Computed values

formula  symmetry  case  theory  calculated band gap Eg [eV]
SnIn3Cu4  Pmm2  uniaxially strained by +2.4% along [001]  r²SCAN  0.00
Y2AsPO8  I-4m2  -  PW91  4.35
GaAl2As2Bi  P3m1  at the lattice parameters of GaAl2As2Sb  r²SCAN  0.00
In3Ag5Au4  P3m1  -  GGA-PBEsol  0.00
Te2SO9  Cmmm  at the lattice parameters of W2SO9  GGA-PBE  0.00
NbTi3N4  Cmmm  -  revPBE  0.00
TiIrCo2  P4/mmm  -  GGA-PBEsol  0.00
PbSiC2  R3m  -  GGA-PBE  0.54